DFT results

Calculations on a neutral As vacancy (site 1 of 2) in Ga5P2As3 [Cm] (30-atom cell, from the pure elements) with PET-OMat-S+D3(BJ) (machine-learned potential) yield a formation energy of 3.04 eV.
Calculations on a neutral Te vacancy (V<sub>Te</sub>) in ordered CdSe<sub>0.5</sub>Te<sub>0.5</sub> [P3m1, No. 156] (36-atom supercell, referenced to the pure elements) with DFT-LDA yield a formation energy of 2.07 eV.
With DFT (PBEsol), we obtain for neutral antisite Al on the P sublattice (Al<sub>P</sub>) (site 1 of 4) in In<sub>4</sub>AlAsP<sub>4</sub> [Cm, No. 8] (30-atom supercell, referenced to the pure elements) (remark: doubtful) a formation energy of 3.10 eV.
With revPBE+D3(BJ), we obtain for a neutral Zn vacancy (V<sub>Zn</sub>) in zinc selenide (ZnSe) [I-4m2, No. 119] (-1% biaxial (001) strain, 32-atom supercell, Se-rich conditions) (remark: doubtful: it includes the strain energy of another functional's geometry) a formation energy of 2.21 eV.
With SCAN, we obtain for a neutral Cd vacancy (V<sub>Cd</sub>) (site 2 of 2) in magnesium cadmium zinc oxide (MgCd<sub>2</sub>Zn<sub>3</sub>O<sub>6</sub>) [P3m1, No. 156] (36-atom supercell, referenced to the pure elements) (remark: doubtful: it includes the strain energy of another functional's geometry) a formation energy of 5.25 eV.
Calculations on a neutral B vacancy (V<sub>B</sub>) (site 1 of 2) in zirconium niobium boride (ZrNb<sub>3</sub>B<sub>8</sub>) [P6/mmm, No. 191] (24-atom supercell, referenced to the pure elements) with DFT (PBE) yield a formation energy of 0.95 eV.
With DFT (PBE), we obtain for a neutral Ag vacancy (next to 8 Ag and 4 Sb) in Ag9InSnSb [P4mm] (24-atom cell, from the pure elements) (remark: doubtful) a formation energy of 0.55 eV.
With DFT (PBE), we obtain for a neutral Mg interstitial (Mg<sub>i</sub>) in wurtzite MgTe [P6<sub>3</sub>mc, No. 186] (tellurium-rich, 36 atoms/cell) a formation energy of 3.78 eV.
Calculations on a neutral B vacancy (next to 3 N and 1 P) in B2NP [R3m] (28-atom cell, from the pure elements) with DFT (r2SCAN) (remark: doubtful: it includes the strain energy of another functional's geometry) yield a formation energy of 1.02 eV.
Calculations on a neutral Sr vacancy (V<sub>Sr</sub>) in strontium titanium nickel antimonide (SrTiNi<sub>2</sub>Sb<sub>2</sub>) [R3m, No. 160] (24-atom supercell, referenced to the pure elements) with MACE-MPA-0 (machine-learned potential) yield a formation energy of 2.77 eV.
Calculations on a neutral Nb vacancy (next to 4 As and 2 P) in TaNb3AsP3 [Pmm2] (32-atom cell, from the pure elements) with DFT (r2SCAN) yield a formation energy of 3.95 eV.
Calculations on a neutral Zn vacancy in Zn2SiO4 [I-42d] (28-atom cell, from the pure elements) with DFT (r2SCAN) yield a formation energy of 7.16 eV.
With DFT (PBE), we obtain for a neutral H vacancy (V<sub>H</sub>) (site 2 of 3) in titanium hydride (Ti<sub>4</sub>H<sub>5</sub>) [P-42m, No. 111] (hydrogen-rich, 36 atoms/cell) a formation energy of 0.86 eV.
With DFT (PBE), we obtain for a neutral Cd vacancy in zinc-blende CdTe [F-43m] (32-atom cell, Cd-rich) (remark: doubtful: it includes the strain energy of another functional's geometry) a formation energy of 1.54 eV.
With MACE-MPA-0 (machine-learned potential), we obtain for a neutral Te-on-Li antisite (site 2 of 2) in Li2ZrTeO6 [R3] (40-atom cell, from the pure elements) a formation energy of 6.26 eV.
With SevenNet-0 (machine-learned potential), we obtain for a neutral N interstitial in rock-salt TiN [Fm-3m] (32-atom cell, N-rich) a formation energy of 2.94 eV.